hexagonal Ti<sub>2</sub>TlC (P6<sub>3</sub>/mmc, hexagonal), (10-10) surface / DFT-r2SCAN / work function 3.99 eV
tetragonal Mn<sub>3</sub>Co<sub>4</sub>Ge (I4/mmm, tetragonal), (114) surface / DFT-r2SCAN / work function 4.43 eV
orthorhombic V<sub>2</sub>Cr<sub>2</sub>SiB<sub>6</sub> (Cmmm, orthorhombic), (010) surface, spin polarization neglected / DFT-r2SCAN / work function 4.82 eV
PtCu3 (Pm-3m), (111) surface / DFT-r2SCAN / work function 4.98 eV
hexagonal KAu<sub>5</sub> (P6/mmm, hexagonal), (21-31) surface / DFT-r2SCAN / work function 4.15 eV
hexagonal CrTc<sub>2</sub>C<sub>2</sub> (P6<sub>3</sub>/mmc, hexagonal), (20-21) surface, spin polarization neglected / DFT-r2SCAN / work function 4.82 eV
orthorhombic Cs<sub>2</sub>Au<sub>2</sub>Cd (Immm, orthorhombic), (011) surface / r²SCAN+rVV10 / work function 1.69 eV
Mo5Ru (P-3m1), (11-20) surface / r²SCAN+rVV10 / work function 4.72 eV
monoclinic Zr<sub>5</sub>Mo (C2/m, monoclinic), (001) surface / DFT-r2SCAN / work function 3.35 eV
monoclinic SrOs<sub>3</sub>RhB<sub>4</sub> (P2, monoclinic), (100) surface / DFT-r2SCAN / work function 3.06 eV
tetragonal Be<sub>4</sub>ZnSiC<sub>4</sub> (P-4m2, tetragonal), (114) surface / DFT-r2SCAN / work function 4.55 eV
monoclinic Ba<sub>2</sub>PbSbO<sub>6</sub> (C2/m, monoclinic), (10-1) surface / DFT-r2SCAN / work function 3.57 eV
trigonal LuMg<sub>2</sub>S<sub>3</sub> (P-3m1, trigonal), (10-13) surface / DFT-r2SCAN / work function 2.99 eV
hexagonal Pt<sub>2</sub>InAs (P-6m2, hexagonal), (11-20) surface / r²SCAN+rVV10 / work function 4.65 eV
Ta2WRu (Fm-3m), (211) surface / DFT-r2SCAN / work function 4.02 eV
Nb3Mo4 (R-3m), (01-15) surface / DFT-r2SCAN / work function 3.81 eV